First-principles data

Task: estimate the HSE result for fergusonite ErTaO4 [No. 15].
Answer: κph(300 K) along a from HSE06 Boltzmann transport calculations 6.83 W/(m K), κ_lat along the b axis at 300 K from the phonon Boltzmann equation in HSE06 4.26 W/(m K), lattice part of the thermal conductivity parallel to c at 300 K (Boltzmann transport theory, HSE06 hybrid DFT) 6.67 W/(m K), κ-weighted median phonon MFP (HSE06, BTE, 300 K) 22.1 nm, orientation-averaged phonon thermal conductivity at 300 K excluding phonon-isotope scattering (BTE with the HSE06 hybrid functional) 5.77 W/(m K) and relative contribution of four-phonon processes to the scattering of heat-carrying modes at 300 K, from the Boltzmann transport equation with HSE06 4.9 %

Q: What does HSE06 with independent particles give for cubic Ba2TmNbO6 [No. 225]?
A: The Abbe number νd calculated with HSE06 bands is 33.0, the independent-particle optical dielectric constant from the HSE06 band structure is 4.08 and the α_HSE06(193 nm) is 70.27 per μm.

Task: estimate the strained cells' levels (r²SCAN, without spin-orbit coupling) result for rhombohedral Sr2PBr [No. 166].
Answer: hole deformation potential 1.7 eV

Task: estimate the r²SCAN result for the rhombohedral MoAl5(10-14) surface [No. 167].
Answer: work function 4.42 eV

Q: What does r²SCAN give for Ba4TiSn3Si12O36 [P312]?
A: The formation energy is -2.97 eV atom⁻¹.

Q: What does r²SCAN give for the rhombohedral Mg3In2S6(02-21) surface [No. 146]?
A: The γ_surf is 0.60 J/m^2.

Q: What does r²SCAN give for tetragonal U2PtC2 [No. 139]?
A: The principal plasma energy ratio ħω_p,mid/ħω_p,max is 1, the solar absorptance of a flat surface is 51 %, the daylight transmittance at a film thickness of 200 nm is 0.00 %, the negative of the ratio of the real to the imaginary part of the permittivity at 555 nm is 0.00, the optical reflectance for 555 nm light is 47 % and the difference in reflectivity between polarization directions at a wavelength of 555 nm is 3 points.

Task: estimate the r²SCAN result for the (100) surface of pyrite-type PdN2 [Pa-3].
Answer: work function 4.33 eV